BEEF-vdW gives Co1 Mo4 Ni1 W4 (P1) (remark: doubtful: it includes the strain energy of another functional's geometry) a ΔH_mix relative to W2Mo2Co (Cm) and W2Mo2Ni (Cm) of -1.536 meV per atom.